crystal & space group & theory & result \\
\hline
C$_3$Nb$_2$Ti$_2$ & C2/m, monoclinic & r2SCAN & titanium phonon band centre 293 1/cm; niobium phonon band centre 214 1/cm; carbon phonon band centre 592 1/cm \\
Bi$_3$NbO$_9$Ti & P2$_1$, monoclinic & r2SCAN & bismuth phonon band centre 96 1/cm; titanium phonon band centre 317 1/cm; niobium phonon band centre 249 1/cm; oxygen phonon band centre 389 1/cm \\
BaF$_6$SnZn & P3, trigonal & r2SCAN & barium phonon band centre 96 1/cm; zinc phonon band centre 185 1/cm; tin phonon band centre 112 1/cm; fluorine phonon band centre 240 1/cm \\
Ca$_2$InN & Cmcm, orthorhombic & r2SCAN & calcium phonon band centre 203 1/cm; indium phonon band centre 77 1/cm; nitrogen phonon band centre 362 1/cm \\
Ca$_3$SSe$_2$ & P-3m1, trigonal & r2SCAN+rVV10 & calcium phonon band centre 183 1/cm; selenium phonon band centre 134 1/cm; sulfur phonon band centre 209 1/cm \\
F$_6$NRb & R-3, rhombohedral & r2SCAN & rubidium phonon band centre 68 1/cm; nitrogen phonon band centre 572 1/cm; fluorine phonon band centre 314 1/cm \\
Ca$_3$F$_7$ & C2/m, monoclinic & r2SCAN & calcium phonon band centre 210 1/cm; fluorine phonon band centre 254 1/cm \\
CoSc2TiO6 & R3 & r2SCAN+U & cobalt phonon band centre 196 1/cm; scandium phonon band centre 278 1/cm; titanium phonon band centre 321 1/cm; oxygen phonon band centre 431 1/cm \\
O$_{14}$P$_4$Rh$_2$Sr & P-1, triclinic & r2SCAN & strontium phonon band centre 112 1/cm; rhodium phonon band centre 258 1/cm; phosphorus phonon band centre 636 1/cm; oxygen phonon band centre 535 1/cm \\
Ag$_2$GeHgS$_3$Te & Cm, monoclinic & r2SCAN+rVV10 & arithmetic mean of the phonon frequencies 155 1/cm; first-moment Debye temperature 297 K; max. phononic bandgap width 55 1/cm; zero-point vibrational energy 28.8 meV/atom; specific heat capacity at constant volume c$_V$ (T = 298 K) 0.262 kJ/(kg K) \\
C$_3$H$_4$CuN$_3$S & P2$_1$/c, monoclinic & r2SCAN+rVV10 & copper phonon band centre 126 1/cm; carbon phonon band centre 844 1/cm; nitrogen phonon band centre 751 1/cm; hydrogen phonon band centre 1657 1/cm; sulfur phonon band centre 290 1/cm \\
AgIrO$_6$Te & P-31c, trigonal & r2SCAN & arithmetic mean of the phonon frequencies 345 1/cm; first-moment Debye temperature 663 K; max. phononic bandgap width 47 1/cm; zero-point vibrational energy 64.2 meV/atom; specific heat capacity at constant volume c$_V$ (T = 298 K) 0.330 kJ/(kg K) \\